## tetragonal SiGe5N8 (I-4)
DFT (r2SCAN) results
unit-cell parameter a: 6.771 angstrom
c-axis length: 6.712 angstrom

## MgO (magnesium oxide), (110)-cut slab, about 7 Å thick
DFT (PBEsol) results
unit-cell parameter a: 2.977 angstrom
lattice constant b: 4.210 angstrom
mean NN distance: 2.041 angstrom
geometric thickness (center to center of the outermost atoms): 5.888 angstrom

## monoclinic NiCo2Fe3 (P2/m)
DFT (PBEsol) results
unit-cell parameter a: 3.767 angstrom
lattice constant b: 3.068 angstrom
c-axis length: 5.967 angstrom
mass per unit volume: 8.726 g/cm^3
mean NN distance: 2.420 angstrom
Ni–neighbour distance averaged over the 12 closest atoms: 2.506 angstrom

## orthorhombic GeSiO4 (Cmmm), bismuth replacing germanium (Bi_{Ge}), 1 in 4
DFT (r2SCAN) results
unit-cell parameter a: 6.147 angstrom
lattice constant b: 6.312 angstrom
c-axis length: 2.860 angstrom
mean dopant–neighbour distance over the 6 closest atoms: 2.118 angstrom
relative change in volume per atom: 8.179 %

## NiRu, (100)-cut slab, about 8 Å thick ({111} on the underlying cubic axes)
DFT (LDA) results
unit-cell parameter a: 2.574 angstrom
lattice constant b: 4.350 angstrom
mean NN distance: 2.504 angstrom
geometric thickness (center to center of the outermost atoms): 6.255 angstrom

## rhombohedral ZnCuSe2 (R3m), phosphorus replacing selenium (P_{Se}) (next to 3 Cu and 1 Zn), 7.14% P
DFT (PBEsol) results
unit-cell parameter a: 3.876 angstrom
c-axis length: 19.20 angstrom
mean dopant–neighbour distance over the 4 closest atoms: 2.258 angstrom
relative change in volume per atom: -1.017 %

## cubic Te (tellurium) (Pm-3m)
DFT (PBE) results
unit-cell parameter a: 3.201 angstrom
mass per unit volume: 6.460 g/cm^3
mean NN distance: 3.201 angstrom
smallest interatomic separation: 3.201 angstrom
lab value: Te (rhombic): density 6.24 g/cm³ (293 K)

## monoclinic MoTa5C6 (C2/m)
DFT (PBEsol) results
unit-cell parameter a: 10.36 angstrom
lattice constant b: 3.129 angstrom
c-axis length: 8.844 angstrom
mass per unit volume: 13.73 g/cm^3
mean NN distance: 2.196 angstrom
lattice angle β of the conventional cell: 115.2 deg

## AlTi2C MAX phase (P63/mmc)
DFT (PBE) results
unit-cell parameter a: 3.066 angstrom
c-axis length: 13.74 angstrom
mass per unit volume: 3.999 g/cm^3
mean NN distance: 2.305 angstrom
smallest interatomic separation: 2.108 angstrom
lab value: a = 3.058, c = 13.649 Å (polycrystal), density 4.1 g/cm³ (211 MAX phase)

## Cd3SSeTe (P3m1), P substituting for Te (site 1 of 2), 25% P
DFT (PBEsol) results
unit-cell parameter a: 4.276 angstrom
c-axis length: 21.32 angstrom
mean dopant–neighbour distance over the 4 closest atoms: 2.554 angstrom
relative change in volume per atom: -2.835 %

## natrotantite (Ta4Na2O11), silver replacing sodium (Ag_{Na}), 1 in 4
DFT (r2SCAN) results
unit-cell parameter a: 6.222 angstrom
c-axis length: 36.80 angstrom
mean dopant–neighbour distance over the 7 closest atoms: 2.644 angstrom
relative change in volume per atom: 0.185 %

## Na2PdC2 (P-3m1), Rh substituting for Pd, 1 in 6
DFT (r2SCAN) results
unit-cell parameter a: 4.450 angstrom
c-axis length: 5.234 angstrom
mean dopant–neighbour distance over the 2 closest atoms: 1.979 angstrom
relative change in volume per atom: 0.479 %